First-principles data

* V4C (space group I41/amd): HSE06 hybrid DFT V/N 12 A^3/atom
* W-Al compound WAl3 (space group P4/mmm, No. 123): HISS V/N 16 A^3/atom
* Ba2InO3Cl (space group P4/nmm): r²SCAN+D3(BJ) (remark: without LO-TO splitting) highest-frequency Γ mode without LO–TO splitting 581 cm-1
* calcium telluride (CaTe) (space group Pmmn, No. 59): r2SCAN meta-GGA (remark: without LO-TO splitting) highest-frequency Γ mode without LO–TO splitting 227 cm-1
* In3Al3Sb2As4 (space group P3m1, No. 156): MACE-MPA-0 (machine-learned potential) minimum optical phonon frequency ω_min at the Γ point (imaginary modes negative) 27.75 cm-1
* calcium copper platinum nitride (Ca2CuPtN) (space group P4/mmm, No. 123): HSE06 hybrid DFT elastic constant C44 36.03 GPa, Poisson's ratio (Hill) 0.256, longitudinal sound velocity v_l (polycrystalline) 4.760 km s⁻¹, polycrystalline transverse sound velocity 2.727 km s⁻¹, θ_D^el 344.8 K
* CsRbAu2Br2F4 (space group Cm, No. 8), at the lattice parameters of CsRbAu2Cl2F4: DFT (PBEsol) (remark: without LO-TO splitting) highest-frequency Γ mode without LO–TO splitting 576 cm-1
* Na3AgF3Br (space group Pm-3m, No. 221): DFT (PBEsol) (remark: without LO-TO splitting) highest-frequency Γ mode without LO–TO splitting 354 cm-1
* CuBTeSe (space group Cc, No. 9): DFT (PBEsol) Te-site bond length averaged over the 2 nearest neighbours 2.281 angstrom
* magnesium silver chloride (MgAgCl3) (space group R-3, No. 148): r2SCAN meta-GGA static dielectric constant ε_0 8
* pyrite-type SiN2: WC theoretical smallest valence-to-conduction band gap at the same k-point 5.703 eV
* InGaPSb (space group R3m, No. 160): r2SCAN meta-GGA theoretical density 5.098 g/cm^3, mean nearest-neighbour (NN) spacing 2.565 angstrom, lattice parameter a 4.240 angstrom, unit-cell parameter c 21.17 angstrom, P-site bond length averaged over the 4 nearest neighbours 2.538 angstrom
* Ca-Bi compound CaBi (space group P63/mmc, No. 194), under biaxial strain of +0.8% in the (0001) plane: r2SCAN meta-GGA density of states within about 0.2 eV of the Fermi energy 0.336 states/eV per atom, average v_F 7.707 10⁵ m/s, average in-plane stress (σ_xx + σ_yy)/2 (tensile > 0) 0.656 GPa
* MgAg2SnS4 (space group I-4): DFT-LDA V/N 22 A^3/atom
* Pd2AgSn (space group Fm-3m): DFT (PBEsol) (remark: without LO-TO splitting) highest-frequency Γ mode without LO–TO splitting 174 cm-1
* Rb2CdF2Cl2 (space group I4/mmm): PET-MAD-S 1.6+D3(BJ) (machine-learned potential) G_Hill 15.71 GPa, Hill-averaged Young's modulus 40.49 GPa, elastic constant C11 66.52 GPa, elastic constant C12 29.15 GPa, elastic constant C13 12.83 GPa, elastic constant C33 51.54 GPa
* monoclinic Cu2GeS3 (space group Cc), -0.8% uniaxial strain along [001]: r2SCAN meta-GGA distance from Cu to its farthest first-shell neighbor 2.303 angstrom, mean transverse normal strain 0.235 %
* Al4SbAsBi2 (space group I-4): HSE06 hybrid DFT V/N 29 A^3/atom
* strontium iron niobium oxide (Sr3FeNb2O9) (space group P-3m1, No. 164): r2SCAN meta-GGA minimum optical phonon frequency ω_min at the Γ point (imaginary modes negative) 40.70 cm-1
* PbZrO3 (space group R-3c): TM formation energy -2.6 eV atom⁻¹
* Ag-Au-Sn compound AgAuSn2 (space group P4/mmm, No. 123), at the lattice parameters of AgInSn2: SCAN+rVV10 (remark: doubtful: it relaxed to a cell whose proportions differ from the given one's by over 8%) density of states within about 0.2 eV of the Fermi energy 0.344 states/eV per atom, average v_F 9.757 10⁵ m/s
* titanium nickel silicide (TiNiSi4) (space group R-3m, No. 166), -1.5% uniaxial deformation along [11-20]: r2SCAN meta-GGA minimum optical phonon frequency ω_min at the Γ point (imaginary modes negative) 154.8 cm-1
* Sn2NiF6 (space group P-3): HSE06 hybrid DFT electron band mass 1.39 m0
* Ti2NbCoIr2Al6 (space group Amm2, No. 38): OFR2 V/N 14 A^3/atom
* Pb4CdSTe4 (space group R-3m, No. 166), uniaxial ε_[1-100] = +3%, ε_⊥ = 0: r2SCAN meta-GGA minimum optical phonon frequency ω_min at the Γ point (imaginary modes negative) -32.08 cm-1
* Ca4AsSbO (space group I4mm, No. 107): DFT (PBEsol) bulk modulus K 54 GPa
* nickel boride (NiB4) (space group R-3m, No. 166), (0001) biaxial strain, ε_∥ = +2%, ε_⊥ = 0: DFT (PBEsol) density of states within about 0.2 eV of the Fermi energy 0.184 states/eV per atom, total energy per atom referenced to zero strain 9.294 meV per atom, average in-plane stress (σ_xx + σ_yy)/2 (tensile > 0) 9.895 GPa
* Ag-Sn compound Ag7Sn (space group Fm-3m, No. 225), under biaxial strain of +1.5% in the (111) plane: N12 density of states within about 0.2 eV of the Fermi energy 0.259 states/eV per atom, total energy per atom referenced to zero strain 4.204 meV per atom, average in-plane stress (σ_xx + σ_yy)/2 (tensile > 0) 2.483 GPa
* Mn-Fe-Sn compound MnFeSn2 (space group Fm-3m, No. 225): DFT (PBEsol) V/N 16 A^3/atom
* Cd4As3P5 (space group P2): DFT-LDA formation energy -0.1 eV atom⁻¹
* Y4As3Sb (space group Cmmm, No. 65): DFT (PBEsol) bulk modulus K 78 GPa
* Cd3Se2Te (space group C222, No. 21): DFT (PBEsol) V/N 30 A^3/atom